Simulation summary

Si-O bond-breaking step in wet etching of Ga silicate by aqueous HF plus H3O⁺ (cluster model SiF3-OGa(OH)2(H2O)), explicit solvation by 3 extra waters, 1 molar etchant in preassociated form, associative channel by ωB97M-V/C-PCM//B3LYP-D4 (remark: this method missed its lab check; the change with temperature is unreliable; the metal has fewer neighbors than in many solids, so may react far more easily than its film; the metal may hold too few waters; forms with a further bridge, which can be much lower, were left out) → log10 of the pseudo-first-order Eyring rate constant per bond in s⁻¹ at 80 °C and 1 mol/L preassociated etchant 7.6
the aqueous oxidation of the Si-Si bond of SiH(OSiH3)(SiH3)-SiH3 (a cluster model of silicon's native oxide) by H2O2 with HCl, 3 further explicit waters, etchant at 1 mol/L, its parts already together, one-step oxidation by r2SCAN-D4/SMD//B3LYP-D4 (remark: this method missed its lab check; the change with temperature is unreliable) → log10 of the pseudo-first-order Eyring rate constant per bond in s⁻¹ at 80 °C and 1 mol/L preassociated etchant -0.6
the aqueous cleavage of the Si-N bond of Si(CH3)(OH)2-NHSiH3 (a cluster model of SiCN) by HF2⁻ with NH4⁺, 3 further explicit waters, etchant at 1 mol/L, its parts already together, associative path by r2SCAN-D4/SMD//B3LYP-D4 (remark: this method missed its lab check; the change with temperature is unreliable; ωB97M-V's Si-N barriers are far below those from measured etch rates) → log10 of the pseudo-first-order Eyring rate constant per bond in s⁻¹ at 80 °C and 1 mol/L preassociated etchant 3.2
the aqueous cleavage of the Si-O bond of Si(GeH3)3-OH (a cluster model of SiGe) by acid hydrolysis with H3O⁺, 3 further explicit waters, etchant at 1 mol/L, associative path by LC-ωPBE-D3(BJ)/SMD//B3LYP-D4 (remark: this method missed its lab check; the change with temperature is unreliable; probably too high, as the hydronium must stay beside the bond) → log10 of the Eyring rate constant per bond (s⁻¹) at 80 °C and 1 M etchant 2.2, log10 of the Eyring rate constant per bond (s⁻¹) at 160 °C and 1 M etchant 2.5
the aqueous cleavage of the Si-H bond of Si(OSiH3)2(SiH3)-H (a cluster model of silicon's native oxide) by NH2O⁻, 3 further explicit waters, etchant at 1 mol/L, associative path by LC-ωPBE-D3(BJ)/SMD//B3LYP-D4 (remark: this method missed its lab check; the change with temperature is unreliable) → log10 of the Eyring rate constant per bond (s⁻¹) at 80 °C and 1 M etchant 5.6
the aqueous cleavage of the Si-O bond of Si(OH)3-OGe(OH)3 (a cluster model of SiGe's oxide) by F⁻ with NH4⁺, 3 further explicit waters, etchant at 1 mol/L, its parts already together, associative path by r2SCAN-D4/SMD//B3LYP-D4 (remark: this method missed its lab check; the change with temperature is unreliable) → log10 of the pseudo-first-order Eyring rate constant per bond in s⁻¹ at 80 °C and 1 mol/L preassociated etchant 6.3
wet-etch step in which HF in water breaks the Si-C bond of the SiC or SiCO model cluster Si(OH)3-CH2Si(OH)3, associative pathway, 3 additional explicit waters, etchant concentration 1 mol/L by LC-ωPBE-D3(BJ)/SMD//B3LYP-D4 (remark: this method missed its lab check; the change with temperature is unreliable) → log10 of the Eyring rate constant per bond (s⁻¹) at 80 °C and 1 M etchant -12.6
water-induced Ti–O bond scission in aqueous TiF3-OTi(OH)3 (a molecular model of TiO2), 3 extra explicit H2O, pure water, hydrolysis reaction by LC-ωPBE-D3(BJ)/SMD//B3LYP-D4 (remark: this method missed its lab check; the change with temperature is unreliable; the metal has fewer neighbors than in many solids, so may react far more easily than its film; the metal may hold too few waters; ωB97M-V's barriers on metals are below measured ones; forms with a further bridge, which can be much lower, were left out) → common logarithm of the transition-state theory (TST) rate per bond per second in pure water at 80 °C 5.7, common logarithm of the transition-state theory (TST) rate per bond per second in pure water at 160 °C 7.0
oxidative attack of H2O2 together with HF on the Si–Si bond of the silicon model cluster SiHF2-SiH3 in water, 1 mol dm⁻³ preassociated etchant, 3 further water molecules treated explicitly, oxidation in more than one elementary step by r2SCAN-D4/SMD//B3LYP-D4 (remark: this method missed its lab check; the change with temperature is unreliable) → log10 of the pseudo-first-order Eyring rate constant per bond in s⁻¹ at 80 °C and 1 mol/L preassociated etchant 7.7
the aqueous oxidation of the Si-H bond of SiH2(NH2)-H (a cluster model of hydrogen-rich nitride or polysilazane) by peracetic acid, 3 further explicit waters, etchant at 1 mol/L, multistep oxidation by LC-ωPBE-D3(BJ)/SMD//B3LYP-D4 (remark: this method missed its lab check; the change with temperature is unreliable; probably overstates the barrier, as another protonated group would leave first) → log10 of the Eyring rate constant per bond (s⁻¹) at 80 °C and 1 M etchant 0.4
Si-N cleavage reaction in the SiN_x wet etch by aqueous NH3 (model cluster Si(OH)3-NH2), associative pathway, 3 additional explicit waters, etchant concentration 1 mol/L by LC-ωPBE-D3(BJ)/SMD//B3LYP-D4 (remark: this method missed its lab check; the change with temperature is unreliable; ωB97M-V's Si-N barriers are far below those from measured etch rates) → log10 of the Eyring rate constant per bond (s⁻¹) at 80 °C and 1 M etchant 3.3
the aqueous cleavage of the Ta-N bond of TaO(OH)2-NHTaO(OH)2 (a cluster model of the oxidised surface of a nitride of Ta) by HF, 3 further explicit waters, etchant at 1 mol/L, a path on which the metal first binds the new group by r2SCAN-D4/SMD//B3LYP-D4 (remark: this method missed its lab check; the change with temperature is unreliable; the metal has fewer neighbors than in many solids, so may react far more easily than its film; the metal may hold too few waters; ωB97M-V's barriers on metals are below measured ones; forms with a further bridge, which can be much lower, were left out) → log10 of the Eyring rate constant per bond (s⁻¹) at 80 °C and 1 M etchant 5.8
OH⁻-induced Ge–O bond breaking in the oxidized-SiGe model compound Ge(OH)3-OSiH3 in water, associative pathway, 4 additional explicit waters, etchant concentration 1 mol/L by ωB97M-V/C-PCM//B3LYP-D4 (remark: this method missed its lab check; the change with temperature is unreliable) → log10 of the Eyring rate constant per bond (s⁻¹) at 80 °C and 1 M etchant 8.7
aqueous oxidation of the Si-Si bond of SiH2-SiH2 in the ring SiH2(SiH2)4 (a cluster model of amorphous silicon) by H2O2, 3 extra explicit H2O, [etchant] = 1 M, multistep oxidation pathway by r2SCAN-D4/SMD//B3LYP-D4 (remark: this method missed its lab check; the change with temperature is unreliable) → log10 of the Eyring rate constant per bond (s⁻¹) at 80 °C and 1 M etchant -1.3
the aqueous oxidation of the Si-H bond of Si(SiH3)3-H (a cluster model of silicon) by HOCl, 3 further explicit waters, etchant at 1 mol/L, one-step oxidation by LC-ωPBE-D3(BJ)/SMD//B3LYP-D4 (remark: this method missed its lab check; the change with temperature is unreliable; only the oxidant's O transfer was searched, and its Cl transfer may be much faster) → log10 of the Eyring rate constant per bond (s⁻¹) at 80 °C and 1 M etchant -12.7
aqueous-phase water attack that cleaves the Si-O bond of a low-k carbon-doped oxide model (the Si(CH3)(OH)2-OH cluster), in neat water with 3 additional explicit waters, associative route by PBE0-D3(BJ)/SMD//B3LYP-D4 (remark: this method missed its lab check; the change with temperature is unreliable) → common logarithm of the transition-state theory (TST) rate per bond per second in pure water at 80 °C -5.0, common logarithm of the transition-state theory (TST) rate per bond per second in pure water at 160 °C -3.5
the aqueous cleavage of the Ga-N bond of Ga(OH)2(H2O)-NHGa(OH)2(H2O) (a cluster model of GaN) by HF with H3O⁺, 3 further explicit waters, etchant at 1 mol/L, its parts already together, a path on which the metal first binds the new group by LC-ωPBE-D3(BJ)/SMD//B3LYP-D4 (remark: this method missed its lab check; the change with temperature is unreliable; rough, as its top isn't a saddle; the metal has fewer neighbors than in many solids, so may react far more easily than its film; the metal may hold too few waters; ωB97M-V's barriers on metals are below measured ones; forms with a further bridge, which can be much lower, were left out) → log10 of the pseudo-first-order Eyring rate constant per bond in s⁻¹ at 80 °C and 1 mol/L preassociated etchant 3.0
HCl attack on an AlF2(H2O)-OAl(OH)2(H2O) cluster representing Al2O3 with Al–O bond rupture in aqueous medium, route starting with metal binding of the new group, in 1 M pre-associated etchant with 3 extra explicit solvent waters by r2SCAN-D4/SMD//B3LYP-D4 (remark: this method missed its lab check; the change with temperature is unreliable; the metal has fewer neighbors than in many solids, so may react far more easily than its film; the metal may hold too few waters; ωB97M-V's barriers on metals are below measured ones; forms with a further bridge, which can be much lower, were left out) → log10 of the pseudo-first-order Eyring rate constant per bond in s⁻¹ at 80 °C and 1 mol/L preassociated etchant 4.1
H3PO4 attack on a Si(OH)3-OSiH3 cluster representing SiO2 with Si–O bond rupture in aqueous medium, with 1 more explicit water and 1 M etchant, adduct-forming associative path by r2SCAN-D4/SMD//B3LYP-D4 (remark: this method missed its lab check; the change with temperature is unreliable) → log10 of the Eyring rate constant per bond (s⁻¹) at 80 °C and 1 M etchant 1.4, log10 of the Eyring rate constant per bond (s⁻¹) at 160 °C and 1 M etchant 1.5
Si–Si bond breaking by F⁻ attack on SiH2(SiH3)-SiH3 in water (cluster model for Si), associative pathway, 4 additional explicit waters, etchant concentration 1 mol/L by LC-ωPBE-D3(BJ)/SMD//B3LYP-D4 (remark: this method missed its lab check; the change with temperature is unreliable) → log10 of the Eyring rate constant per bond (s⁻¹) at 80 °C and 1 M etchant -6.4
aqueous cleavage of the B-O bond of [BF3-OSiH3]⁻ (a cluster model of borosilicate glass) by water (helped by H3PO4), 3 extra explicit H2O, [etchant] = 1 M, direct route, no adduct by PBE0-D3(BJ)/SMD//B3LYP-D4 (remark: this method missed its lab check; the change with temperature is unreliable) → log10 of the Eyring rate constant per bond (s⁻¹) at 80 °C and 1 M etchant -7.7, log10 of the Eyring rate constant per bond (s⁻¹) at 160 °C and 1 M etchant -5.4
the aqueous cleavage of the Si-N bond of Si(NH2)3-NH2 (a cluster model of silicon nitride) by NH3, 3 further explicit waters, etchant at 1 mol/L, associative path by ωB97M-V/C-PCM//B3LYP-D4 (remark: this method missed its lab check; the change with temperature is unreliable; ωB97M-V's Si-N barriers are far below those from measured etch rates) → log10 of the Eyring rate constant per bond (s⁻¹) at 80 °C and 1 M etchant -1.9
Ga–O bond cleavage in Ga(OH)2(H2O)-OGa(OH)2(H2O) (a cluster model of Ga2O3) by F⁻ in aqueous solution, 3 additional explicit water molecules, 1 M etchant, pathway in which the metal first binds the incoming group by PBE0-D3(BJ)/SMD//B3LYP-D4 (remark: this method missed its lab check; the change with temperature is unreliable; the metal has fewer neighbors than in many solids, so may react far more easily than its film; the metal may hold too few waters; ωB97M-V's barriers on metals are below measured ones; forms with a further bridge, which can be much lower, were left out) → log10 of the Eyring rate constant per bond (s⁻¹) at 80 °C and 1 M etchant 6.8
the aqueous cleavage of the Si-C bond of Si(OH)2F-CH2SiH3 (a cluster model of SiC or SiCO) by water (helped by NH3), 3 further explicit waters, etchant at 1 mol/L, associative path by ωB97M-V/C-PCM//B3LYP-D4 (remark: this method missed its lab check; the change with temperature is unreliable) → log10 of the Eyring rate constant per bond (s⁻¹) at 80 °C and 1 M etchant -8.0
the aqueous oxidation of the Si-Si bond of SiF3-SiH2CH3 (a cluster model of carbon-doped silicon) by HO2⁻, 3 further explicit waters, etchant at 1 mol/L, multistep oxidation by LC-ωPBE-D3(BJ)/SMD//B3LYP-D4 (remark: this method missed its lab check; the change with temperature is unreliable; another path, with a much lower barrier, may be taken instead) → log10 of the Eyring rate constant per bond (s⁻¹) at 80 °C and 1 M etchant 5.4
etch reaction of SiHF2-SiH3 with NH4⁺/F⁻ (silicon cluster model, Si-Si bond breaking, aqueous), explicit solvation by 3 extra waters, 1 molar etchant in preassociated form, associative channel by PBE0-D3(BJ)/SMD//B3LYP-D4 (remark: this method missed its lab check; the change with temperature is unreliable) → log10 of the pseudo-first-order Eyring rate constant per bond in s⁻¹ at 80 °C and 1 mol/L preassociated etchant 1.2
acid hydrolysis of the Si–O bond in the SiO2 cluster model SiF3-OSiH3 by aqueous H3O⁺, associative pathway, 2 additional explicit waters, etchant concentration 1 mol/L by r2SCAN-D4/SMD//B3LYP-D4 (remark: this method missed its lab check; the change with temperature is unreliable; probably too high, as the hydronium must stay beside the bond) → log10 of the Eyring rate constant per bond (s⁻¹) at 80 °C and 1 M etchant 2.1, log10 of the Eyring rate constant per bond (s⁻¹) at 160 °C and 1 M etchant 2.4
aqueous-phase acidic Si–Br hydrolysis with H3O⁺ in a Si(SiH3)3–Br cluster representing silicon after halogen etching, with 1 more explicit water and 1 M etchant, adduct-forming associative path by ωB97M-V/C-PCM//B3LYP-D4 (remark: this method missed its lab check; the change with temperature is unreliable; rough, as its top isn't a saddle; with so few waters the barrier may be far off) → log10 of the Eyring rate constant per bond (s⁻¹) at 80 °C and 1 M etchant -6.2, log10 of the Eyring rate constant per bond (s⁻¹) at 160 °C and 1 M etchant -4.1
aqueous-phase oxidative attack of H2SO5 on the Ge–Ge bond of a Ge(GeH3)2(OH)-GeH3 cluster representing germanium, 3 more explicit waters, c(etchant) = 1 mol/L, etchant preassembled, oxidation in one step by r2SCAN-D4/SMD//B3LYP-D4 (remark: this method missed its lab check; the change with temperature is unreliable; B3LYP-D4 and ωB97M-V disagree, so the saddle may be misplaced; ωB97M-V's barriers for Ge and SiGe are far above those from measured etch rates) → log10 of the pseudo-first-order Eyring rate constant per bond in s⁻¹ at 80 °C and 1 mol/L preassociated etchant 3.4, log10 of the pseudo-first-order Eyring rate constant per bond in s⁻¹ at 130 °C and 1 mol/L preassociated etchant 3.4
Si-O bond breaking by OH⁻(aq) in SiO2 modeled as a Si(OH)3-OSi(OH)2F cluster, associative pathway, 3 additional explicit waters, etchant concentration 1 mol/L by r2SCAN-D4/SMD//B3LYP-D4 (remark: this method missed its lab check; the change with temperature is unreliable) → log10 of the Eyring rate constant per bond (s⁻¹) at 80 °C and 1 M etchant 3.8
aqueous-phase Zn–O bond scission by H3PO4 in the Zn(OH)(H2O)2–OIn(OH)2(H2O) cluster model of In-, Ga-, Zn- or Sn-based oxides (IGZO, ITO, etc.), 3 additional explicit water molecules, 1 M etchant, pathway in which the metal first binds the incoming group by r2SCAN-D4/SMD//B3LYP-D4 (remark: this method missed its lab check; a lower path may exist; the metal has fewer neighbors than in many solids, so may react far more easily than its film; the metal may hold too few waters; ωB97M-V's barriers on metals are below measured ones; forms with a further bridge, which can be much lower, were left out) → log10 of the Eyring rate constant per bond (s⁻¹) at 25 °C and 1 M etchant 7.6
Si–Ge bond cleavage in SiH(OH)2-GeH3 (a cluster model of SiGe) by aqueous F⁻ in the presence of NH4⁺, explicit solvation by 3 extra waters, 1 molar etchant in preassociated form, associative channel by ωB97M-V/C-PCM//B3LYP-D4 (remark: this method missed its lab check; the change with temperature is unreliable; ωB97M-V's barriers for Ge and SiGe are far above those from measured etch rates) → log10 of the pseudo-first-order Eyring rate constant per bond in s⁻¹ at 80 °C and 1 mol/L preassociated etchant 6.6